PBEsol on HSE06 geometries gives Hg substituting for Si in beta-Si3N4 in P6_3/m, no. 176 (charge -1, spin 1/2, about Cs symmetry, nucleus: N with 2 Si at 1.65 to 1.66 Å and 1 Hg at 2.07 Å, 3.39 Å from the atom with the most spin, mean of 2 alike) an isotropic hyperfine parameter A_iso of ¹⁴N of 1.90 MHz, a ¹⁴N anisotropic hyperfine constant b (A∥ = a + 2b) of 4.10 MHz, a C_Q(¹⁴N) of -1.31 MHz and a Voronoi spin population of the atom of 0.079 electrons. DD-PBE0 on HSE06 geometries predicts that Sr substituting for Al in w-AlN (charge +2, spin 3/2, about Cs symmetry, nucleus: N with 4 Al at 1.85 to 1.91 Å, 2.78 Å from the atom with the most spin, mean of 2 alike) (remark: the ground state is unsure) has an isotropic hyperfine parameter A_iso of ¹⁴N of 1.35 MHz, a ¹⁴N anisotropic hyperfine constant b (A∥ = a + 2b) of 1.13 MHz and a Voronoi spin population of the atom of 0.059 electrons. r2SCAN on HSE06 geometries predicts that a complex of Mg substituting for B and the N vacancy in hexagonal BN (at the measured lattice, charge -1, spin 1/2, about Cs symmetry, nucleus: N with 3 B at 1.46 to 1.55 Å, 1.55 Å from the atom with the most spin, mean of 2 alike) (remark: in a test radical the isotropic part was over 25% off the all-electron value) has an isotropic hyperfine parameter A_iso of ¹⁴N of -0.02 MHz and a ¹⁴N anisotropic hyperfine constant b (A∥ = a + 2b) of 1.11 MHz. r2SCAN on HSE06 geometries gives a complex of As substituting for N and Li substituting for Ga in wurtzite GaN in P6_3mc, no. 186 (charge +1, spin 1/2, about C1 symmetry, nucleus: N with 3 Ga at 1.89 to 1.91 Å and 1 Li at 1.93 Å, 2.84 Å from the atom with the most spin) (remark: a lower, rearranged state exists; in a test radical the isotropic part was over 25% off the all-electron value) an isotropic hyperfine parameter A_iso of ¹⁴N of 17.9 MHz and a ¹⁴N anisotropic hyperfine constant b (A∥ = a + 2b) of 5.25 MHz.